First-principles data

[r²SCAN+U shifted to the HSE06 gap] TaVO4 (space group P2/c): static refractive index n(0) = 2.19, high-frequency dielectric constant ε_∞ = 4.81, real refractive index (589 nm) = 2.26, long-wavelength Δn = 0.067, Δn at 589 nm = 0.084, Abbe number = 23